Calculated properties

HSE06 gives a neutral Ru antisite on the P site (Ru_P) in Ru3P2 [P-3m1] (supercell size: 30 atoms, chemical potential limit: P-rich) (remark: doubtful: it includes the strain energy of another functional's geometry) a defect formation energy of 5.52 eV.
PET-OMat-S (machine-learned potential) gives a neutral vacant Nb site (Va_Nb) in Mg4NbPd5 [P4/mmm] (40-atom supercell, referenced to the pure elements) a defect formation energy of 1.81 eV.
HISS gives the (110) surface of Ca2ZnGa6 [C2/m] (15.1 Å film) a density of states within about 0.2 eV of the Fermi level of 0.277 states/eV per atom.
PBEsol gives HgZn2SSe2(010) [Imm2] (d_slab = 4.0 Å) an ionization potential of 5.39 eV.
LDA gives a (001) film of Ca3Mg2In2 (about 10 Å thick (on the ordered crystal's own axes), with Ba for the outermost Ca) a work function of 0.45 eV.
HSE06 gives a Sn-on-Ga substitution (Sn_Ga) (site 5 of 5) in Ga5AlAsSb5 [Pm] (1/20 substitution) (remark: doubtful) a substitution energy of 0.92 eV.
r2SCAN predicts that the (100) surface of MgHf2In3 [Cmmm] (8.3 Å film) has a work function of 4.14 eV.
sX-LDA gives Ca2MgAu [P4/mmm] (remark: doubtful) a density of states within about 0.2 eV of the Fermi level of 0.698 states/eV per atom.
HSE06 gives LaSb(110) [P4/mmm] (d_slab = 11.7 Å) a computed band gap of 0.00 eV. Experiment gives bulk LaSb (NaCl type, Fm-3m) a band gap of 0 eV (a metal, no gap).
r2SCAN gives a Mg-on-Ti substitution (Mg_Ti) in CaTi2O4 [Cmcm] (1/12 substitution) a density of states within about 0.4 eV of the Fermi level of 0.363 states/eV per atom.
r2SCAN+SOC gives BaPd2Ga [R-3m] an energy of formation of -0.72 eV per atom.
LDA gives Ga substituting for Zn (6-fold site) in CaZn2 [P63/mmc] (1 in 24) a density of states within about 0.4 eV of the Fermi level of 0.452 states/eV per atom.